Simulation summary

DFT-HSE06 predicts that a complex of a Sc substitutional on Hf and a Ti substitutional on Hf in HfO₂ in Pca2₁ (charge 0, spin 1/2, about C1 symmetry, nucleus: Sc with 7 O at 2.05 to 2.38 Å, part of the defect, 2.38 Å from the atom with the most spin) (remark: a lower, rearranged state exists; the electron may be partly the host's own) has a Voronoi spin population of the atom of -0.006 electrons, an atomic s spin population ρs (PAW sphere) of -0.001 electrons, a l = 1 component of the spin population in the atom's PAW sphere of -0.001 electrons and an integrated d spin density inside the atomic PAW sphere of -0.005 electrons. PBE0-D3(BJ)/SMD//B3LYP-D4 gives the aqueous cleavage of the Si-O bond of SiF3-OSi(OH)3 (a cluster model of SiO2) by H3PO4 (4 further explicit waters, etchant at 1 mol/L, associative path) (remark: this method missed its lab check) a ΔG(separated reactants → reactant complex) at 25 °C of 8.6 kJ mol⁻¹, a free energy of the Si–O bond-forming transition state TS1 relative to the isolated reactants at 25 °C of 20.6 kJ mol⁻¹, a free energy of intermediate 1 (adduct) at 25 °C with respect to the separated reactants of 1.6 kJ mol⁻¹, a Gibbs energy at 25 °C of the second transition state, where the silicon–oxygen bond forms, referenced to infinitely separated reactants of 31.1 kJ mol⁻¹, a relative Gibbs energy of the adduct INT2 (25 °C, separated reactants as zero) of 22.1 kJ mol⁻¹ and a Gibbs energy ΔG of transition state 3 (hydrogen transfer step) with respect to infinitely separated reactants at 25 °C of 32.6 kJ mol⁻¹. LDA on r2SCAN+rVV10 geometries predicts that a w-Al₀.₆₇Sc₀.₃₃N(0001) capacitor (W(110) electrodes, shorted, V = 0) (8 cation planes thick, ordered alloy with zigzag chains of the rarer cation, bcc W strained to fit the film, abrupt single-domain model, with 1/3 N added for each outermost cation at its top interface, polarized away from the top interface) (remark: not checked against measurements) has a change in the top electron barrier on going from the stoichiometric to the off-stoichiometric interface of 0.21 eV. harmonic transition-state theory on optB88-vdW//rev-vdW-DF2 gives the decomposition of surface-bound Ir(CH₂CHCH₂)₃ to surface-bound Ir(CH₂CHCH₂)₂(CH₂CHCH) and H on Ir(111) with 5.0 coadsorbed O atoms per nm² (1.61 nm² surface supercell) (remark: the same calculation in rev-vdW-DF2 missed its lab check on clean surfaces' barriers; the barrier may be far too high, as the top wasn't joined to the reactant; the barrier may be too low, as DFT didn't follow the whole path; any barrier to entering the layer is left out; no saddle, as the path falls straight to the products; may be too fast, as any rise to the separated fragments isn't counted) a log10 γ (reaction probability per gas-phase collision with the surface, no blocking by the layer, 300 °C) of 0.0. harmonic transition-state theory on optB88-vdW//rev-vdW-DF2 predicts that SiF₄* → SiF₃* + F* on Si-terminated tetragonal WSi₂(112) with 14.5 preadsorbed Si atoms/nm² (1.24 nm² surface supercell) (remark: the same calculation in rev-vdW-DF2 missed its lab check on clean surfaces' barriers; the surface itself rearranges; an adsorbed state may be short-lived; the barrier may be far too high, as the path may not begin at the reactant's lowest pose; the search may have missed a lower arrangement of the layer; DFT didn't follow the whole path) has a 300 °C reverse rate constant per site at unit coverages, log10(k/s⁻¹) of -4.0. TASK gives an As vacancy decorated with 2 H near the interface of Al₂O₃ on an As-terminated In₀.₅Ga₀.₅As(001) substrate (at a depth of 1.1 Å in In₀.₅Ga₀.₅As, measured from interface 1 between its upper As-terminated (001) face and Al₂O₃) (remark: one site in one model; one charge is only metastable; the same calculation in HSE06 missed its lab check) a thermodynamic charge-state transition energy (+1/0) from the valence band top of In₀.₅Ga₀.₅As of 0.90 eV, a thermodynamic charge-state transition energy (+1/-1) from the valence band top of In₀.₅Ga₀.₅As of 0.93 eV and a thermodynamic charge-state transition energy (0/-1) from the valence band top of In₀.₅Ga₀.₅As of 0.97 eV. r2SCAN-D4/SMD//B3LYP-D4 with no outer waters predicts that the aqueous equilibrium [Ru(H2PO4)2(H2O)4]⁺ + H2PO4⁻ ⇌ [Ru(H2PO4)3(H2O)3] + H2O (ligand, in any protonation state: phosphate) (remark: the same calculation in ωB97M-V/SMD missed its lab check; the method's mean absolute error on like measurements is 10.1 log units) has a log₁₀ K_bind (25 °C) of 8.3. LAK on r2SCAN geometries predicts that a Zn atom (bonded to 4 O at 1.92 to 2.22 Å) in amorphous In-Zn oxide (In:Zn = 5:1) (defect-free, quenched sample 5) (remark: such values missed their lab check; a learned potential made the glass) has a ⁶⁷Zn quadrupolar coupling constant C_Q of 28.2 MHz. LAK on r2SCAN geometries predicts that an In atom (bonded to 4 O; to 5 O without the defect; 2.14 Å from the defect) at an O vacancy (charge +2; the missing O was bonded to 4 In; nearest metals In at 2.1 Å, In at 2.4 Å, In at 2.4 Å, In at 2.7 Å and In at 3.6 Å) in amorphous oxide with a metal composition of In:Ga:Zn = 10:1:1 (remark: such values missed their lab check, which had only other elements; a learned potential made the glass) has a ¹¹⁵In C_Q of 353 MHz. rev-vdW-DF2 gives parallel bilayer GaS sliding from the AbbA BccB to the AbbA CaaC configuration (under a normal load of 8 GPa, stacking sequence read from the bottom, uppercase = anion) (remark: not checked against measurements) an EDW (shear wall, FK model) of 1.564 eV/nm, a tensile domain-wall energy per unit length in the FK model of 2.519 eV/nm and a tensile domain wall width (Frenkel-Kontorova model) of 2.96 nm. r2SCAN with semicore states gives an O atom (bonded to 1 In and 3 Zn at 2.00 to 2.11 Å) in amorphous oxide with a metal composition of In:Ga:Zn = 5:1:6 (quenched sample no. 5, free of defects) (remark: such values missed their lab check; a learned potential made the glass) a ¹⁷O NMR quadrupolar coupling parameter C_Q of 1.08 MHz. DFT-r2SCAN gives Pd at the coincidence boundary between Cu (001) and TiN (001) (solute substitution for Cu at a distance of 3.0 Å from the interface plane, one solute per 0.83 nm², 13:9 surface-cell coincidence, 33.7° rotation, strain on TiN 1.5% and 1.5%) (remark: not checked against measurements; an idealized interface, with no sites tried inside the TiN) a segregation energy relative to a substitutional site in bulk Cu (negative = favorable segregation) of -0.12 eV.